Calculated properties

Task: estimate the r2SCAN result for ScMg3 (space group Fm-3m).
Answer: colour CIELAB (L*) 81, colour CIELAB (a*) 3, colour CIELAB (b*) 2 and colour CIELAB (C*) 4

Q: What does r2SCAN give for tetragonal Zn2PdZr3 (space group P4mm, tetragonal)?
A: The interband ε2 (0.5 eV) is 49, the interband ε2 (0.75 eV) is 31, the interband ε2 (1 eV) is 38, the interband ε2 (1.25 eV) is 32, the interband ε2 (1.5 eV) is 32 and the interband ε2 (2 eV) is 23.

Q: What does r2SCAN+U give for orthorhombic Fe2GdBaO5 (space group Pmma, orthorhombic)?
A: The gap slope with pressure is -20.7 meV/GPa, the calculated gap slope with log volume is 2.80 eV, the calculated least direct gap slope with log volume is 2.93 eV, the log moment slope with log volume is 0.10 and the hydrostatic bulk modulus is 135 GPa.

Q: What does r2SCAN give for tetragonal Pd9Mn2Nb (space group P4/mmm, tetragonal)?
A: The mean Bader charge (Nb) is 1.55 e, the mean Bader charge (Mn) is 0.95 e and the mean Bader charge (Pd) is -0.38 e.